Q: What does r2SCAN meta-GGA give for MgAlB<sub>4</sub> [No. 191]?
A: The total magnetic moment per atom is 0.00 μB/atom.

Q: What does r2SCAN+rVV10 give for Cs<sub>2</sub>K<sub>2</sub>TiO<sub>4</sub> [No. 121]?
A: The total magnetic moment per atom is 0.00 μB/atom.

Q: What does r2SCAN meta-GGA give for ThCr2Si2-type BaZn<sub>2</sub>As<sub>2</sub>?
A: The maximum phonon frequency ω<sub>max</sub> at the Gamma point (no NAC) is 214 cm-1, the lowest optic-mode frequency ω<sub>opt</sub>,min is 63 cm-1 and the frequency ω for in-phase motion of barium and its periodic copies is 58 cm-1.

Task: estimate the r2SCAN meta-GGA result for Ba<sub>3</sub>Ge<sub>4</sub> [No. 12].
Answer: total magnetic moment per atom 0.00 μB/atom

Task: estimate the DFT (PBEsol) result for BaSbTe<sub>2</sub> [No. 123].
Answer: mean atomic volume 30.8 Å3/atom

Q: What does r2SCAN with independent particles and HSE06's gap give for Ca(N<sub>3</sub>)<sub>2</sub> [No. 68] (gap: HSE06, wavelength: 546, thickness: 500)?
A: The independent-particle electronic dielectric constant is 3.66.

Task: estimate the r2SCAN+rVV10 result for La<sub>3</sub>WN<sub>5</sub> [No. 140].
Answer: total magnetic moment per atom 0.00 μB/atom

Q: What does r2SCAN, of the electrons alone, at long wavelengths give for natrotantite (Na<sub>2</sub>Ta<sub>4</sub>O<sub>11</sub>)?
A: The refr. index is 2.183 and the double refraction is 0.069.

Q: What does r2SCAN meta-GGA give for Ba2OsN4 [P21/m]?
A: The theoretical density is 6.20 g/cm3, the decomposition energy ΔE<sub>d</sub> (compound minus competing phases) is 28 meV per atom and the cohesive energy per atom is 5.13 eV atom⁻¹.

Q: What does r2SCAN meta-GGA give for CsInSiS4 [I222]?
A: The total magnetic moment per atom is 0.00 μB/atom.

Q: What does r2SCAN meta-GGA give for Tc<sub>5</sub>ZnGa<sub>3</sub>Si<sub>6</sub> [No. 8]?
A: The total (electronic + ionic) dielectric constant is 45.5.

Q: What does r2SCAN meta-GGA give for LaPaO<sub>4</sub> [No. 166] (temperature: 300)?
A: The Γ<sub>4ph</sub>/Γ<sub>total</sub> of heat-carrying phonons at 300 K (r2SCAN, BTE) is 3 % and the thermal-conductivity-weighted median phonon mean free path at 300 K from r2SCAN BTE calculations is 29.8 nm.

Q: What does r2SCAN+rVV10 give for Cs2AgSbBr6 double perovskite [Fm-3m]?
A: The electron effective mass for density of states calculations is 0.71 m0, the lightest principal electron mass is 0.28 m0, the electron effective mass in the heaviest direction is 0.28 m0, the CB to CB+1 separation ΔE at the CBM k-point is 2.39 eV, the DOS effective mass m<sub>d</sub>* for holes is 1.01 m0 and the m<sub>h</sub>* along the lightest direction is 0.36 m0.

Task: estimate the r2SCAN meta-GGA result for PmErCl<sub>6</sub> [No. 174].
Answer: mean atomic volume 24.3 Å3/atom

Q: What does r2SCAN meta-GGA give for Sm<sub>3</sub>ZnC [No. 221] (remark: 4f moments left out)?
A: The total magnetic moment per atom is 0.11 μB/atom.

Q: What does r2SCAN meta-GGA give for Mg<sub>2</sub>Ir<sub>5</sub>SiB<sub>2</sub> [No. 127]?
A: The shear modulus is 125.6 GPa and the Young modulus is 324 GPa.